With r²SCAN+rVV10 with HSE06 band edges, we obtain for a titanium disilicide (010) (Cmcm) contact on trigonal SrMg2N2(10-11) (remark: this method failed a lab check: a barrier's change between two metals on one substrate) an n-type SBH of 1.00 eV and a p-type SBH of 1.94 eV.